At the rev-vdW-DF2 level, a parallel bilayer of WSi2N4 on MoSi2N4 sliding from AbBcBbA BcCaCcB to AbBcBbA CaAbAaC stacking (stacking sequence read from the bottom up, capital letters denote anions, lattice-matched by strain) (remark: not checked against measurements) shows a lattice constant of 2.906 Å, a change in the electrostatic potential step (vacuum above minus below) of -275.2 mV and a switchable 2D polarization (half the magnitude of the change in the vertical dipole per area) of 1.219 pC/m.
At the rev-vdW-DF2 level, a 4-layer stack of H-MoTe2 in AbA BcB CaC BcB stacking (stacking written from the bottom layer up, anion sites capitalized) (remark: not checked against measurements) shows a lattice constant (fixed at the lone layer's) of 3.523 Å, an interlayer binding energy (per interface) of 22.79 meV/Å², an electrostatic potential step (vacuum above minus below) of -58.6 mV and an out-of-plane 2D polarization (positive upward) of -0.519 pC/m.
At the r2SCAN+rVV10 level, 3L WSe₂/MoSe₂/WSe₂ (AbA BcB CbC, bottom → top) (stacking sequence read from the bottom up, capital letters denote anions, lattice-matched by strain) (remark: not checked against measurements) shows a lattice constant of 3.303 Å, a biaxial strain of the WSe2 layer of -0.01 %, a biaxial strain of the MoSe2 layer of 0.02 %, an interlayer binding energy (per interface) of 21.95 meV/Å², an electrostatic potential step (vacuum above minus below) of -48.8 mV and an out-of-plane 2D polarization (positive upward) of -0.432 pC/m.
At the LDA level, a 4-layer WSe₂ slab with an AbA-CaC-AcA-CbC stacking sequence (stacking written from the bottom layer up, anion sites capitalized) (remark: not checked against measurements) shows a lattice constant (fixed at the lone layer's) of 3.252 Å, an electrostatic potential step (vacuum above minus below) of 0.0 mV and an out-of-plane 2D polarization (positive upward) of 0.000 pC/m.
According to LDA, the AcBbA BcCaB → AcBbA CaAbC sliding pathway of bilayer α-In₂Se₃ with its four-coordinate sides face to face (compressive normal stress of 8 GPa across the layers, letters run bottom to top, capital letters denote anions) (remark: not checked against measurements; a layer's own planes slip at some shifts, so it may keep its form only by symmetry; the stacking is a saddle in r2SCAN+rVV10 once the layers' own planes may shear) has a lattice constant (fixed at the lone layer's) of 3.982 Å, a change in the electrostatic potential step (vacuum above minus below) of 43.7 mV and a switchable 2D polarization (half the magnitude of the change in the vertical dipole per area) of 0.193 pC/m.
At the rev-vdW-DF2 level, a parallel bilayer of SnS2 on GaSe sliding from AbbA BcA to AbbA CaB stacking (sites lettered from the bottom, anions in capitals, strained to a common lattice) (remark: not checked against measurements) shows a lattice constant of 3.729 Å, a change in the electrostatic potential step (vacuum above minus below) of 90.5 mV and a switchable 2D polarization (half the magnitude of the change in the vertical dipole per area) of 0.401 pC/m.
At the LDA level, R-stacked bilayer WS₂ sliding from the AbA BcB to the AbA CaC configuration (compressive normal stress of 4 GPa across the layers, letters run bottom to top, capital letters denote anions) (remark: not checked against measurements) shows a lattice constant (fixed at the lone layer's) of 3.131 Å, a change in the electrostatic potential step (vacuum above minus below) of 275.8 mV, a switchable 2D polarization (half the magnitude of the change in the vertical dipole per area) of 1.221 pC/m, a sliding barrier of 44.00 meV per unit cell, a sliding barrier per area of 5.183 meV/Å² and a peak interlayer shear stress of 1446 MPa.
At the LDA level, R-stacked bilayer MoS₂ sliding from the AbA BcB to the AbA CaC configuration (biaxial strain of +4%, stacking sequence read from the bottom up, capital letters denote anions) (remark: not checked against measurements) shows a lattice constant (fixed at the lone layer's with this strain) of 3.245 Å, a change in the electrostatic potential step (vacuum above minus below) of 203.0 mV, a switchable 2D polarization (half the magnitude of the change in the vertical dipole per area) of 0.899 pC/m, a sliding barrier of 22.86 meV per unit cell, a sliding barrier per area of 2.507 meV/Å² and a peak interlayer shear stress of 685 MPa.
According to LDA, a stack of MoS2, MoS2 and WS2 (bottom to top) in AbA BaB CbC stacking (stacking sequence read from the bottom up, capital letters denote anions, lattice-matched by strain) (remark: not checked against measurements) has a lattice constant of 3.124 Å, an electrostatic potential step (vacuum above minus below) of 123.2 mV and an out-of-plane 2D polarization (positive upward) of 1.091 pC/m.
According to rev-vdW-DF2, a bilayer of MoSSe (Se-Mo-S from the bottom) on WSe2 sliding from AbA BaB to AbA CbC stacking (stacking sequence read from the bottom up, capital letters denote anions, lattice-matched by strain) (remark: not checked against measurements) has a lattice constant of 3.263 Å, a change in the electrostatic potential step (vacuum above minus below) of 10.2 mV and a switchable 2D polarization (half the magnitude of the change in the vertical dipole per area) of 0.045 pC/m.
At the optB86b-vdW level, a 3-layer stack of MoSi2N4 in AbBcBbA BcCaCcB CaAbAaC stacking (stacking written from the bottom layer up, anion sites capitalized) (remark: not checked against measurements) shows a lattice constant (fixed at the lone layer's) of 2.903 Å, an interlayer binding energy (per interface) of 26.86 meV/Å², an electrostatic potential step (vacuum above minus below) of 274.7 mV and an out-of-plane 2D polarization (positive upward) of 2.432 pC/m.
At the r2SCAN+rVV10 level, a 5-layer stack of InSe in AbbA CaaC AbbA CaaC AbbA stacking (stacking written from the bottom layer up, anion sites capitalized) shows a lattice constant (fixed at the lone layer's) of 4.005 Å.
According to LDA, R-stacked bilayer MoSe₂ sliding from the AbA BcB to the AbA CaC configuration (compressive normal stress of 1 GPa across the layers, letters run bottom to top, capital letters denote anions) (remark: not checked against measurements) has a lattice constant (fixed at the lone layer's) of 3.244 Å, a change in the electrostatic potential step (vacuum above minus below) of 168.9 mV, a switchable 2D polarization (half the magnitude of the change in the vertical dipole per area) of 0.748 pC/m, a sliding barrier of 28.43 meV per unit cell, a sliding barrier per area of 3.119 meV/Å² and a peak interlayer shear stress of 847 MPa.
According to r2SCAN+rVV10, an antiparallel bilayer of GaSe-type AlTe on InSe sliding from AbbA BaaB to AbbA CbbC stacking (stacking sequence read from the bottom up, capital letters denote anions, lattice-matched by strain) (remark: not checked against measurements) has a lattice constant of 4.042 Å, a biaxial strain of the InSe layer of 0.93 %, a biaxial strain of the GaSe-type AlTe layer of -0.86 %, a change in the electrostatic potential step (vacuum above minus below) of 4.3 mV, a switchable 2D polarization (half the magnitude of the change in the vertical dipole per area) of 0.019 pC/m and an interlayer binding energy (in AbbA BaaB stacking) of 14.41 meV/Å².
According to LDA, a bilayer of α-In2Se3-type Ga2Se3 (fourfold side down) sliding from AbBcA BaAcB to AbBcA CbBaC stacking (stacking written from the bottom layer up, anion sites capitalized) (remark: not checked against measurements) has a lattice constant (fixed at the lone layer's) of 3.736 Å.
According to optB86b-vdW, a bilayer of α-In2Se3-type Ga2S3 (fourfold side down) on α-In2Se3-type Ga2S3 (fourfold side up) sliding from AcBbA BcCaB to AcBbA CaAbC stacking (sites lettered from the bottom, anions in capitals) (remark: not checked against measurements) has a lattice constant (fixed at the lone layer's) of 3.610 Å, a change in the electrostatic potential step (vacuum above minus below) of 23.0 mV, a switchable 2D polarization (half the magnitude of the change in the vertical dipole per area) of 0.102 pC/m, a 2D elastic constant C11 of one layer of 103.8 N/m and a 2D elastic constant C12 of one layer of 41.6 N/m.